{"formula": "Na3Sr3AsSb2", "sg": "P-62m", "xc": "MS1", "formation enthalpy [eV/atom]": -0.89}
{"formula": "cubic OsPdBi", "sg": "F-43m", "xc": "r2SCAN+SOC", "formation enthalpy [eV/atom]": 0.88}
{"formula": "AgY4Ga3", "sg": "P4/mmm", "xc": "PET-OMat-S (machine-learned potential)", "formation enthalpy [eV/atom]": -0.55}
{"formula": "YRuGa", "sg": "P-62m", "xc": "HSE", "formation enthalpy [eV/atom]": -0.61}
{"formula": "Ag2MgGeS2Te2", "sg": "Fmm2", "xc": "LDA", "remark": "doubtful: it includes the strain energy of another functional's geometry", "formation enthalpy [eV/atom]": -0.34}
{"formula": "monoclinic Cs3RbCu2AsP", "sg": "Pm", "xc": "LDA", "remark": "doubtful: it includes the strain energy of another functional's geometry", "formation enthalpy [eV/atom]": -0.33}
{"formula": "MgSiAsP", "sg": "I212121", "xc": "WC", "remark": "doubtful: it includes the strain energy of another functional's geometry", "formation enthalpy [eV/atom]": -0.36}
{"formula": "orthorhombic Cd2ZnSTe2", "sg": "Imm2", "xc": "LAK", "remark": "doubtful: it includes the strain energy of another functional's geometry", "formation enthalpy [eV/atom]": -0.67}
{"formula": "rhombohedral MgSc2HfO6", "sg": "R3", "xc": "LDA", "remark": "doubtful: it includes the strain energy of another functional's geometry", "formation enthalpy [eV/atom]": -3.75}
{"formula": "orthorhombic Ti2SiGe", "sg": "Amm2", "xc": "r²SCAN", "formation enthalpy [eV/atom]": -0.70}
{"formula": "monoclinic ZnPt2Si2", "sg": "C2/m", "xc": "r²SCAN", "formation enthalpy [eV/atom]": -0.54}
{"formula": "hexagonal ZrAgIn", "sg": "P63/mmc", "xc": "rev-vdW-DF2", "remark": "doubtful: it includes the strain energy of another functional's geometry", "formation enthalpy [eV/atom]": -0.20}